First-principles data

With HSE, we obtain for a neutral Ga-on-In antisite (next to 4 As) in In2Ga5As6Sb (R3m) (42-atom cell) a theoretical largest Eg near the Fermi energy of 0.237 eV and a theoretical highest occupied to lowest unoccupied eigenvalue gap of 0.237 eV.